Computed values

formula	space group	case	theory	result
nickel(IV) oxide	-	sheet	r²SCAN+rVV10	E_vac − E_CBM 6.92 eV
CaOF	C2/m	N substituting for O, 1 in 8	DFT-PBEsol	energy of substitution 3.15 eV